In-Ga-O in the amorphous phase (In:Ga at. ratio 2:1), O atom (of a hydroxyl; neighbours Ga at 1.83 Å (which has 4 O), In at 2.16 Å (6 O); H at 0.979 Å; 0.98 Å from the defect) at interstitial H (charge -1; as a hydroxyl; nearest metals Ga at 2.3 Å, In at 2.6 Å, Ga at 2.7 Å, In at 3.0 Å and Ga at 3.5 Å)
functional: LAK ΔSCF on r²SCAN geometries
remark: a learned potential made the glass; it may ionize in a larger cell; metals trap two of the electrons, and in HSE06 such forms are almost never as stable as charge +1; includes a lasting rearrangement of the glass; without the cell's charged background, about 0.2 eV higher per unit of positive charge
O 1s BE shift vs. mean O BE of the defect-free film: 2.20 eV

amorphous Si3N4 with 4.3 NH2 and 4.3 NH per nm², O atom (in C6MoO6; bonded to C; 5.1 Å above the adsorbate-free surface's top heavy atom) of reacted Mo(CO)6 (turned into C6H2MoNO6 (with NH2 from the slab, on Si)), coverage 0.86 per nm²
functional: r²SCAN ΔSCF on r²SCAN+rVV10 geometries
remark: not checked against measurements; one small patch, and a learned potential made the glass; the surface is metastable, as it has a lower form; other products may be lower
core-level O 1s binding-energy shift (relative to O bonded to C in gaseous hexacarbonylmolybdenum): -3.00 eV
initial-state part of the O 1s shift (relative to O bonded to C in gaseous hexacarbonylmolybdenum): -2.04 eV
final-state (screening) part of the O 1s shift (relative to O bonded to C in gaseous hexacarbonylmolybdenum): -0.96 eV